DFT results

r2SCAN gives a (010)-oriented surface of orthorhombic calcium difluoride (CaF2) [Pmc21] (8.3 Å thick) a surface energy of 0.79 J/m². Experimentally, CaF2 (Fm-3m) has a surface energy of 0.45 J/m² (experimental).
LDA predicts that the point defect Si_Ge (next to 5 Ge, 3 Nb and 2 Ta) in orthorhombic Ta2NbGe6 [C222] (dopant: Si, 4.17%) has a density of states within about 0.4 eV of the Fermi level of 0.338 states/eV per atom.